First-principles data

compound & symmetry & case & functional & adsorption energy of H by HSE06+D4 [eV] \\
\hline
InTiSeBr5 & P2 & (001) surface & the study of adsorption in HSE06+D4 (starting from r2SCAN+rVV10's structures) & -0.41 \\